According to PET-MAD-S 1.6 (machine-learned potential), tetragonal CdHgS$_2$ (space group P4/mmm) (same cell size and shape as MgHgS$_2$) has a shear modulus (Hill average) of 32.52 GPa, a Young's modulus (Hill average) of 87.33 GPa, an elastic constant C11 of 140.7 GPa, an elastic constant C12 of 77.18 GPa, an elastic constant C13 of 66.76 GPa and an elastic constant C33 of 130.9 GPa. At the PBEsol+D3 level, Hg2SSe (space group P3m1) (remark: doubtful) shows a shear modulus (Hill average) of 8.07 GPa, a Young's modulus (Hill average) of 23.17 GPa, an elastic constant C11 of 70.46 GPa, an elastic constant C12 of 59.63 GPa, an elastic constant C13 of 50.45 GPa and an elastic constant C33 of 82.60 GPa. At the MACE-MPA-0 (machine-learned potential) level, MgCdZn2O4 (space group Cm) shows a shear modulus (Hill average) of 30.61 GPa, a Young's modulus (Hill average) of 83.80 GPa, a Poisson's ratio (Hill average) of 0.369, a longitudinal speed of sound in a polycrystal of 5.356 km/s, a transverse speed of sound in a polycrystal of 2.441 km/s and an elastic Debye temperature of 344.9 K. At the PET-MAD-S 1.6 (machine-learned potential) level, YSi2 (space group P6/mmm) (on the lattice of YGa2) shows a shear modulus (Hill average) of 13.76 GPa, a Young's modulus (Hill average) of 38.51 GPa, an elastic constant C11 of 87.74 GPa, an elastic constant C12 of 79.27 GPa, an elastic constant C13 of 32.49 GPa and an elastic constant C33 of 111.0 GPa. At the MACE-MPA-0 (machine-learned potential) level, CoPtAl2 (space group Fm-3m) (on the lattice of CoNiAl2) shows a shear modulus (Hill average) of 92.06 GPa, a Young's modulus (Hill average) of 251.9 GPa, an elastic constant C11 of 376.4 GPa, an elastic constant C12 of 290.1 GPa, an elastic constant C44 of 151.9 GPa and a Poisson's ratio (Hill average) of 0.368. At the PET-OMAD-S (machine-learned potential) level, orthorhombic Na$_4$Au$_2$CSe (space group Amm2) shows a shear modulus (Hill average) of 10.11 GPa and a Young's modulus (Hill average) of 27.80 GPa. At the DFT (PBEsol) level, monoclinic RuNiSi$_2$ (space group P2$_1$) (remark: doubtful) shows a shear modulus (Hill average) of 106.1 GPa, a Young's modulus (Hill average) of 276.3 GPa, a Poisson's ratio (Hill average) of 0.302, a longitudinal speed of sound in a polycrystal of 7.062 km/s, a transverse speed of sound in a polycrystal of 3.763 km/s and an elastic Debye temperature of 547.3 K. According to PET-OMAD-S (machine-learned potential), monoclinic Ge$_5$HfN$_8$ (space group Pm) has a shear modulus (Hill average) of 52.19 GPa and a Young's modulus (Hill average) of 140.2 GPa. At the PET-OMAD-S (machine-learned potential) level, VMo4 (space group Fmmm) shows a shear modulus (Hill average) of 85.47 GPa and a Young's modulus (Hill average) of 229.5 GPa. According to SevenNet-0 (machine-learned potential), Ge5SnN8 (space group F-43m) has a shear modulus (Hill average) of 91.36 GPa, a Young's modulus (Hill average) of 238.8 GPa, an elastic constant C11 of 269.1 GPa, an elastic constant C12 of 174.2 GPa and an elastic constant C44 of 141.4 GPa. At the DFT (PBE) level, orthorhombic Cd$_2$HgS$_2$Se (space group Imm2) shows a shear modulus (Hill average) of 15.84 GPa and a Young's modulus (Hill average) of 42.96 GPa. At the MACE-MPA-0 (machine-learned potential) level, trigonal LaNdO$_3$ (space group P3m1) shows a shear modulus (Hill average) of 37.63 GPa, a Young's modulus (Hill average) of 102.0 GPa, an elastic constant C11 of 198.8 GPa, an elastic constant C12 of 118.5 GPa, an elastic constant C13 of 81.24 GPa and an elastic constant C33 of 134.9 GPa. According to SevenNet-l3i5+D3(BJ) (machine-learned potential), orthorhombic Sr$_2$ZrTiO$_6$ (space group Amm2) has a shear modulus (Hill average) of 37.71 GPa, a Young's modulus (Hill average) of 103.5 GPa, a Poisson's ratio (Hill average) of 0.372, a longitudinal speed of sound in a polycrystal of 6.056 km/s, a transverse speed of sound in a polycrystal of 2.736 km/s and an elastic Debye temperature of 385.6 K. According to optB88-vdW, monoclinic BiSbTe$_3$ (space group P2$_1$/m) has a shear modulus (Hill average) of 17.72 GPa, a Young's modulus (Hill average) of 44.09 GPa and a Poisson's ratio (Hill average) of 0.244. At the PBEsol+D3 level, trigonal MgBe$_2$P$_2$ (space group P$\bar{3}$m1) shows a shear modulus (Hill average) of 63.06 GPa, a Young's modulus (Hill average) of 157.0 GPa, an elastic constant C11 of 217.1 GPa, an elastic constant C12 of 57.47 GPa and an elastic constant C13 of 43.81 GPa. At the SevenNet-0 (machine-learned potential) level, Cu shows a shear modulus (Hill average) of 37.86 GPa, a Young's modulus (Hill average) of 104.4 GPa, an elastic constant C11 of 175.9 GPa, an elastic constant C12 of 126.6 GPa and an elastic constant C44 of 50.51 GPa. In experiments on Cu (Fm-3m), the shear modulus is 45 GPa (approximate), the Young's modulus is 125 GPa (fcc, 298 K), the C11 is 168.4 GPa (single crystal, 300 K, adiabatic), the C12 is 121.4 GPa (A1, single crystal, 298 K, adiabatic) and the C44 is 75.4 GPa (single crystal, 298 K, adiabatic).